Computed values

At the r²SCAN level, a neutral vanadium antisite on the Ti site (12-fold site) in orthorhombic TiVCSi (space group Pmm2, No. 25) (32-atom cell, from the pure elements) shows an E_f of 0.41 eV.